DFT results

Task: estimate the r2SCAN with semicore states result for an O atom (bonded to 1 In, 1 Ga and 1 Zn at 1.84 to 2.07 Å) in low-density non-crystalline InGaZnO₄ (mass density 5.53 g/cm³) (defect-free quenched configuration #4) (remark: such values missed their lab check; a learned potential made the glass).
Answer: C_Q(¹⁷O) 4.82 MHz